First-principles data

Within DFT (PBEsol), Al2Cu (P-3m1) (+2% biaxial strain in the (0001) plane) (remark: without LO-TO splitting) is found to have a top zone-centre optical mode of 339 cm^-1. Within SevenNet-0 (machine-learned potential), InGaSe2 (I222) (remark: without LO-TO splitting) is found to have a top zone-centre optical mode of 237 cm^-1. In the lab, GeO2 (rutile, P42/mnm) at ambient pressure shows a highest zone-centre phonon of 870 cm⁻¹ (B2g Raman). Within DFT (PBEsol), pyrite-type germanium(IV) oxide (at 3 GPa) (remark: without LO-TO splitting) is found to have a top zone-centre optical mode of 697 cm^-1. Within DFT (PBEsol), ZrPtSi (Pnma) (+3% biaxial strain in the (001) plane, other dimensions held) (remark: without LO-TO splitting) is found to have a top zone-centre optical mode of 353 cm^-1. InAlPAs (P3m1) (+0.5% biaxial strain in the (0001) plane) was studied in DFT (PBEsol) (remark: without LO-TO splitting), where its top zone-centre optical mode equals 405 cm^-1. BaSnZr2O6 (Pmm2) was studied in MACE-MPA-0 (machine-learned potential) (remark: without LO-TO splitting), where its top zone-centre optical mode equals 669 cm^-1. YIn2AlN4 (I4/mmm) (at 8 GPa) was studied in DFT (PBE) (remark: without LO-TO splitting), where its top zone-centre optical mode equals 606 cm^-1. Within DFT (PBE), PbSb2O6-type strontium metaantimonate (-3.6% biaxial strain in the (0001) plane) (remark: without LO-TO splitting) is found to have a top zone-centre optical mode of 662 cm^-1. As measured, unstrained AgF (Fm-3m) has a zone-centre TO phonon of 176 cm⁻¹ (low temperature). Within DFT-LDA, argentous fluoride (Pm-3m) (-1% biaxial strain in the (001) plane) (remark: without LO-TO splitting) is found to have a top zone-centre optical mode of 198 cm^-1. Within SevenNet-l3i5 (machine-learned potential), WIrCoNi (Pmmm) (remark: without LO-TO splitting) is found to have a top zone-centre optical mode of 259 cm^-1. Within DFT (PBEsol), titanium monoaluminide (P-6m2) (remark: without LO-TO splitting) is found to have a top zone-centre optical mode of 344 cm^-1. W3MoO12 (Amm2) was studied in PET-MAD-S 1.6 (machine-learned potential) (remark: without LO-TO splitting), where its top zone-centre optical mode equals 1022 cm^-1.